Q: What does DFT (r2SCAN) give for a neutral O self-interstitial (Oᵢ) in rhombohedral WAl₃Sc₃O₁₂ (space group R3) (vs. pure elements, 38 atoms/cell)?
A: The ΔEf is 2.51 eV.

Q: What does DFT (PBEsol) give for a (100)-oriented slab of NiRuW₂ (film thickness ca. 8 Å, Miller indices {110} referred to the underlying tetragonal lattice)?
A: The workfunction is 4.68 eV.

Q: What does r2SCAN+SOC give for a (11-20)-oriented hexagonal CuYSi surface (space group P-6m2) (film thickness 12.2 Å)?
A: The D(E) averaged from about 0.2 eV below to about 0.2 eV above EF is 0.533 states/eV per atom.

Q: What does MS-PBEl give for monoclinic Ta₃Zr₅C₄ (space group Cm)?
A: The formation enthalpy is -0.59 eV per atom.

Task: estimate the DFT (r2SCAN) result for substitutional Ba on the Sr site (Ba_Sr) in hexagonal Au₄PdSr (space group P-6m2) (sublattice concentration 1/6).
Answer: D(E) averaged from about 0.4 eV below to about 0.4 eV above EF 0.258 states/eV per atom

Task: estimate the TM result for monoclinic In₂Al₂BN₂As₃ (space group Pm).
Answer: D(E) averaged from about 0.4 eV below to about 0.4 eV above EF 0.157 states/eV per atom

Q: What does DFT (r2SCAN) give for tetragonal IrRu₂Si₃ (space group P4/mmm)?
A: The a is 2.957 Å and the lattice parameter c is 8.698 Å.

Task: estimate the hybrid DFT (HSE06) result for substitutional P on the Bi site (P_Bi) (site 2 of 2) in triclinic La₆As₂SbBi₃ (space group P-1) (sublattice concentration 1/9).
Answer: D(E) averaged from about 0.4 eV below to about 0.4 eV above EF 0.102 states/eV per atom